With HSEsol, we obtain for PdRhNi2AsP (P4mm) an average DOS within approximately ±0.4 eV of the Fermi level of 0.309 states/eV per atom and a formation energy referenced to the P4mm phases of Rh2Ni2AsP and Pd2Ni2AsP of 5.928 meV atom⁻¹.
With DFT-HSE06, we obtain for Nb3Si2 (P4/mbm) an average DOS within approximately ±0.4 eV of the Fermi level of 0.441 states/eV per atom.
Calculations on neutral antisite Mo on the Ni sublattice (Mo_Ni) in MoNiCu (P-6m2) (36-atom supercell) with DFT-HSE06 yield an average DOS within approximately ±0.4 eV of the Fermi level of 0.406 states/eV per atom.
With DFT-PBEsol, we obtain for neutral antisite Co on the Fe sublattice (Co_Fe) (site 1 of 6) in Fe14CoGe (Cmmm) (32-atom supercell) an average DOS within approximately ±0.4 eV of the Fermi level of 0.899 states/eV per atom, a spin polarisation in the vicinity of the Fermi level of 0.97 %, a total magnetic moment per cell of 65.5 μ_B and a maximum atom-resolved spin moment of 2.350 μ_B.
With vdW-DF2, we obtain for V2SnO6 (P-31m) an average DOS within approximately ±0.4 eV of the Fermi level of 0.558 states/eV per atom, a spin polarisation in the vicinity of the Fermi level of 70.88 % and a maximum atom-resolved spin moment of 0.856 μ_B.
Calculations on As on the Sn site (As_Sn) (site 3 of 8) in ordered Sn0.5Ge0.4375Si0.0625 (P1) (1 out of 16) with DFT-r2SCAN yield an average DOS within approximately ±0.4 eV of the Fermi level of 0.167 states/eV per atom.
With BLYP, we obtain for Cu substituting for Co in CoNi (R-3m) (25% Cu) an average DOS within approximately ±0.4 eV of the Fermi level of 1.214 states/eV per atom, a spin polarisation in the vicinity of the Fermi level of -59.21 %, a total magnetic moment per cell of 6.901 μ_B and a maximum atom-resolved spin moment of 1.610 μ_B.
With DFT-HSE06, we obtain for Cd on the Cu site (Cd_Cu) in Cu2GeTe3 (Imm2) (Cd doping level: 10%) an average DOS within approximately ±0.4 eV of the Fermi level of 0.110 states/eV per atom.
With r²SCAN+rVV10, we obtain for N on the B site (N_B) in ThRh2B2C (I4/mmm) (1 out of 10) an average DOS within approximately ±0.4 eV of the Fermi level of 0.249 states/eV per atom.
Calculations on Pd substituting for Cu (site 2 of 3) in η2-AlCu (C2/m) (1 in 15) with DFT-HSE06 yield an average DOS within approximately ±0.4 eV of the Fermi level of 0.164 states/eV per atom.
With DFT-HSE06, we obtain for CaAgCu4 (I-4m2) an average DOS within approximately ±0.4 eV of the Fermi level of 0.325 states/eV per atom, a GH of 25.87 GPa, an isotropic Young's modulus in the Voigt–Reuss–Hill (VRH) scheme of 70.08 GPa, an elastic modulus C11 of 112.6 GPa, an elastic modulus C12 of 62.85 GPa and an elastic modulus C13 of 64.86 GPa.
With DFT-HSE06, we obtain for the neutral Ge self-interstitial (Ge_i) in ordered Sn0.5Ge0.25Si0.25 (Ama2) (32-atom supercell) an average DOS within approximately ±0.4 eV of the Fermi level of 0.093 states/eV per atom.
Calculations on Br on the Te site (Br_Te) in Y5Te (P4/mmm) (1 out of 4) with OFR2 yield an average DOS within approximately ±0.4 eV of the Fermi level of 1.341 states/eV per atom.
Calculations on neutral antisite Au on the Pt sublattice (Au_Pt) in PtAu (P63/mmc) (48-atom supercell) with r²SCAN+SOC yield an average DOS within approximately ±0.4 eV of the Fermi level of 0.584 states/eV per atom.
Calculations on Sb substituting for Nb (site 1 of 2) in a sheet of Nb2Se3 (1 in 14) with DFT-r2SCAN (remark: doubtful: the average over energy may be far from the value at the Fermi level itself, and can even change the other way) yield an average DOS within approximately ±0.4 eV of the Fermi level of 0.393 states/eV per atom.
With HISS, we obtain for NiAs-type AlP an average DOS within approximately ±0.4 eV of the Fermi level of 0.088 states/eV per atom.
With optPBE-vdW, we obtain for a neutral Ni-on-Al antisite (next to 6 Ni) in Zr2PdNi3Al2 (P3m1) (32-atom cell) an average DOS within approximately ±0.4 eV of the Fermi level of 0.670 states/eV per atom.
Calculations on Ir2SnB2 (I4/mmm) with DFT-r2SCAN yield an average DOS within approximately ±0.4 eV of the Fermi level of 0.308 states/eV per atom.
Calculations on a neutral O vacancy (V_O) in Ba2ZrRuO6 (Fm-3m) (30-atom supercell) with DFT-PBEsol yield an average DOS within approximately ±0.4 eV of the Fermi level of 0.340 states/eV per atom, a spin polarisation in the vicinity of the Fermi level of -63.09 %, a total magnetic moment per cell of 6 μ_B and a maximum atom-resolved spin moment of 1.301 μ_B.
Calculations on NaCl-type GaTe with r²SCAN+SOC yield an average DOS within approximately ±0.4 eV of the Fermi level of 0.376 states/eV per atom.
With DFT-r2SCAN, we obtain for Se on the P site (Se_P) (site 3 of 4) in Hf4Ni3P8 (P-4m2) (Se doping level: 12.5%) an average DOS within approximately ±0.4 eV of the Fermi level of 0.369 states/eV per atom.
Calculations on Sc2ZrCoCu2Al3 (Amm2) with DFT (LDA) yield an average DOS within approximately ±0.4 eV of the Fermi level of 0.887 states/eV per atom.
Calculations on neutral antisite Pd on the Au sublattice (Pd_Au) in Pd2AuZn3 (P4/mmm) (24-atom supercell) with HISS yield an average DOS within approximately ±0.4 eV of the Fermi level of 0.237 states/eV per atom.
With DFT-PBEsol, we obtain for N on the O site (N_O) (site 7 of 9) in TiNbO4 (Cm) (N doping level: 8.33%) (remark: doubtful: the result may have an error that comes from the set-up or the analysis) an average DOS within approximately ±0.4 eV of the Fermi level of 0.469 states/eV per atom.
Calculations on vanadium on the Ti site (site 1 of 3) in HfTi3C2N2 (P4mm) (1 out of 12) with DFT-PBEsol yield an average DOS within approximately ±0.4 eV of the Fermi level of 0.317 states/eV per atom, a spin polarisation in the vicinity of the Fermi level of 3.93 %, a total magnetic moment per cell of 0.613 μ_B and a maximum atom-resolved spin moment of 0.676 μ_B.
Calculations on Au4Cu4Ge (I4/mmm) with TM yield an average DOS within approximately ±0.4 eV of the Fermi level of 0.311 states/eV per atom.
Calculations on Ca3Pt3Ni2PdGe6 (F222) with DFT-PBEsol yield an average DOS within approximately ±0.4 eV of the Fermi level of 0.547 states/eV per atom, a GH of 30.87 GPa, an isotropic Young's modulus in the Voigt–Reuss–Hill (VRH) scheme of 84.22 GPa, a maximum zone-centre vibrational frequency of the computational cell of 245.9 cm-1, a formation energy referenced to the I-4m2 phases of CaPtPdGe2 and CaPtNiGe2 of -7.19 meV atom⁻¹ and an isotropic Poisson ratio (VRH) of 0.364.
With SOGGA, we obtain for a neutral Ta vacancy (Vac_Ta) in VTaO4 (I-4m2) (30-atom supercell) an average DOS within approximately ±0.4 eV of the Fermi level of 0.331 states/eV per atom, a spin polarisation in the vicinity of the Fermi level of 83.56 %, a total magnetic moment per cell of 4.999 μ_B and a maximum atom-resolved spin moment of 1.740 μ_B.
Calculations on Ti2WAl (Fm-3m) with DFT-HSE06 (remark: doubtful: the average over energy may be far from the value at the Fermi level itself, and can even change the other way) yield an average DOS within approximately ±0.4 eV of the Fermi level of 0.508 states/eV per atom.
Calculations on the neutral Si self-interstitial (Si_i) in HfCoSi (Pnma) (24-atom supercell) with DFT-r2SCAN yield an average DOS within approximately ±0.4 eV of the Fermi level of 0.458 states/eV per atom.
Calculations on a neutral Ni vacancy (V_Ni) (site 3 of 7) in CoNi7Ge4 (Pm) (24-atom supercell) with DFT-r2SCAN yield an average DOS within approximately ±0.4 eV of the Fermi level of 0.494 states/eV per atom.
With DFT-r2SCAN, we obtain for TaIrCoAl (P4mm) an average DOS within approximately ±0.4 eV of the Fermi level of 0.583 states/eV per atom.